First-principles data

We ran PBEsol+DMFT on lithium scandium rhodium antimonide (LiScRhSb) (space group F-43m) and found that its highest long-lived on-site d-electron moment in the paramagnetic (PM) phase is 0.000 μB and its largest instantaneous d-electron local moment is 1.125 μB.
When iron diboride (space group Pnma) (10 GPa) is calculated with DFT-PBEsol, the lowest optical-branch frequency at the BZ center (negative for an imaginary mode) is 265.6 cm⁻¹, the average lattice thermal conductivity at 300 K is 64.19 W/m-K and the mean phonon thermal conductivity κ_ph at 300 K, excluding phonon-isotope scattering is 67.10 W/m-K.
We ran DFT-PBEsol on Br4Cl2InRbSn (space group C2) (remark: doubtful: the cell and its end members may not have kept one structure) and found that its enthalpy of mixing ΔH_mix from the P312 end members RbSnInCl6 and RbSnInBr6 is -0.162 meV per atom.
We ran GFN1-xTB (tight binding) on C5Si2Sn (space group I-4) and found that its reciprocal of the direction-averaged inverse hole effective mass is 0.773 mₑ, its Hill shear modulus is 148.7 GPa, its Hill Young's modulus E_H is 370.1 GPa, its C11 is 372.9 GPa and its C12 is 178.3 GPa.
We ran DD-RSH-CAM on cesium yttrium tin chloride (CsYSnCl6) (space group P312) (-2.25% (0001) biaxial strain) and found that its calculated band gap E_g is 6.47 eV.
When intermetallic RuCoNiAl3 (space group P4mm) (+2% biaxial strain parallel to (110), zero out-of-plane strain) is calculated with HSE03, the electronic density of states near the Fermi level (within about 0.2 eV) is 0.224 states/eV per atom, the E_strained − E_unstrained is 13.56 meV per atom and the average of the two in-plane principal stresses (tension taken as positive) is 8.501 GPa.
We ran DFT-PBEsol on calcium magnesium gold silicide (CaMgAu2Si) (space group I-4m2) and found that its bulk modulus is 81 GPa.
When CdPb2S2Te (space group Cm) is calculated with DFT-PBEsol, the V/N is 26.0 Å³/atom.
When Zn2SSe (space group R3m) (-1% biaxial strain in the (0001) plane) is calculated with DD-RSH-CAM, the calculated smallest direct gap is 3.092 eV.
We ran DFT (LDA) on In2TiH6 (space group C2/m) (remark: doubtful: it includes the strain energy of another functional's geometry) and found that its enthalpy of formation is 0.07 eV/atom.
We ran LAK on Ga2B2NAs3 (space group Cm) and found that its electronic density of states near the Fermi level (within about 0.2 eV) is 0.073 states/eV per atom.
When 15R-silicon carbide (+0.8% uniaxial deformation along [11-20]) is calculated with SevenNet-l3i5 (machine-learned potential), the E_strained − E_unstrained is 0.679 meV per atom and the uniaxial stress (tension positive) is 2.602 GPa.